crystal; symmetry; system; method; remark; result
hexagonal Al3Zr5C; P6_3/mcm, No. 193; -; r2SCAN meta-GGA; -; "ratio of the second-greatest to the greatest of the three principal plasma energies 0.39; share of sunlight that a flat surface absorbs 44 %; transmittance of daylight through a film 10 nm thick 24 %; plasmonic quality −ε1/ε2 at 633 nm 0.05; reflectance at 633 nm 54 %; contrast of the reflectance between polarisations at 633 nm 6 points"
Ti8Al4CN3; P-3m1; -; r2SCAN meta-GGA; -; "ratio of the second-greatest to the greatest of the three principal plasma energies 1; share of sunlight that a flat surface absorbs 48 %; transmittance of daylight through a film 10 nm thick 25 %; plasmonic quality −ε1/ε2 at 633 nm 0.00; reflectance at 633 nm 44 %; contrast of the reflectance between polarisations at 633 nm 6 points"
orthorhombic Ag2S; P2_12_12_1, No. 19; wavelength: 633, thickness: 10; r2SCAN meta-GGA; only rough, in a semimetal; ratio of the second-greatest to the greatest of the three principal plasma energies 0.69
β-WB; -; -; r2SCAN meta-GGA; -; "ratio of the second-greatest to the greatest of the three principal plasma energies 0.90; share of sunlight that a flat surface absorbs 33 %; transmittance of daylight through a film 10 nm thick 19 %; plasmonic quality −ε1/ε2 at 633 nm 0.33; reflectance at 633 nm 65 %; contrast of the reflectance between polarisations at 633 nm 4 points"
Ho2Al3Si2; C2/m; -; r2SCAN meta-GGA; -; "ratio of the second-greatest to the greatest of the three principal plasma energies 0.93; share of sunlight that a flat surface absorbs 41 %; transmittance of daylight through a film 200 nm thick 0.00 %; plasmonic quality −ε1/ε2 at 555 nm 0.00; reflectance at 555 nm 57 %; contrast of the reflectance between polarisations at 555 nm 8 points"
tetragonal PdBaSi3; I4mm, No. 107; -; r2SCAN meta-GGA; -; "ratio of the second-greatest to the greatest of the three principal plasma energies 1; share of sunlight that a flat surface absorbs 43 %; transmittance of daylight through a film 10 nm thick 32 %; plasmonic quality −ε1/ε2 at 633 nm 0.00; reflectance at 633 nm 45 %; contrast of the reflectance between polarisations at 633 nm 14 points"
orthorhombic AlPdSm; Pnma, No. 62; -; r2SCAN meta-GGA; -; "ratio of the second-greatest to the greatest of the three principal plasma energies 0.88; share of sunlight that a flat surface absorbs 41 %; transmittance of daylight through a film 10 nm thick 25 %; plasmonic quality −ε1/ε2 at 633 nm 0.20; reflectance at 633 nm 58 %; contrast of the reflectance between polarisations at 633 nm 11 points"
orthorhombic FeB; Cmcm, No. 63; -; r2SCAN meta-GGA; -; "ratio of the second-greatest to the greatest of the three principal plasma energies 0.84; share of sunlight that a flat surface absorbs 43 %; plasmonic quality −ε1/ε2 at 1064 nm 0.42; reflectance at 1064 nm 66 %; contrast of the reflectance between polarisations at 1064 nm 13 points"
Ba2InPb; Amm2; -; r2SCAN+rVV10; -; "ratio of the second-greatest to the greatest of the three principal plasma energies 0.68; share of sunlight that a flat surface absorbs 56 %; transmittance of daylight through a film 200 nm thick 0.00 %; plasmonic quality −ε1/ε2 at 555 nm 0.00; reflectance at 555 nm 47 %; contrast of the reflectance between polarisations at 555 nm 14 points"
YIn2Sn; P4/mmm; -; r2SCAN meta-GGA; -; "ratio of the second-greatest to the greatest of the three principal plasma energies 0.95; share of sunlight that a flat surface absorbs 26 %; transmittance of daylight through a film 10 nm thick 17 %; plasmonic quality −ε1/ε2 at 633 nm 0.49; reflectance at 633 nm 69 %; contrast of the reflectance between polarisations at 633 nm 4 points"
triclinic VMnS3; P-1, No. 2; wavelength: 633, thickness: 10; r2SCAN meta-GGA; only rough, in a semimetal; ratio of the second-greatest to the greatest of the three principal plasma energies 0.65
rhombohedral Zr3C2; R-3m, No. 166; -; r2SCAN+rVV10; -; "ratio of the second-greatest to the greatest of the three principal plasma energies 1; share of sunlight that a flat surface absorbs 50 %; transmittance of daylight through a film 10 nm thick 30 %; plasmonic quality −ε1/ε2 at 633 nm 0.00; reflectance at 633 nm 43 %; contrast of the reflectance between polarisations at 633 nm 9 points"
orthorhombic SnSc2Sb; Cmcm, No. 63; -; r2SCAN meta-GGA; -; "ratio of the second-greatest to the greatest of the three principal plasma energies 0.65; share of sunlight that a flat surface absorbs 53 %; transmittance of daylight through a film 200 nm thick 0.00 %; plasmonic quality −ε1/ε2 at 555 nm 0.00; reflectance at 555 nm 44 %; contrast of the reflectance between polarisations at 555 nm 2 points"
tetragonal MoGeSi; P4/nmm, No. 129; -; r2SCAN meta-GGA; -; "ratio of the second-greatest to the greatest of the three principal plasma energies 0.80; share of sunlight that a flat surface absorbs 55 %; transmittance of daylight through a film 200 nm thick 0.00 %; plasmonic quality −ε1/ε2 at 555 nm 0.00; reflectance at 555 nm 48 %; contrast of the reflectance between polarisations at 555 nm 10 points"
kagome FeGe; -; -; r2SCAN meta-GGA; -; "ratio of the second-greatest to the greatest of the three principal plasma energies 1; share of sunlight that a flat surface absorbs 46 %; transmittance of daylight through a film 10 nm thick 22.7 %; plasmonic quality −ε1/ε2 at 555 nm 0.00; reflectance at 555 nm 54 %; contrast of the reflectance between polarisations at 555 nm 12 points"
tetragonal Zn3CoSc4; P4/mmm, No. 123; -; r2SCAN meta-GGA; -; "ratio of the second-greatest to the greatest of the three principal plasma energies 1; share of sunlight that a flat surface absorbs 48 %; transmittance of daylight through a film 200 nm thick 0.00 %; plasmonic quality −ε1/ε2 at 555 nm 0.00; reflectance at 555 nm 43 %; contrast of the reflectance between polarisations at 555 nm 0 points"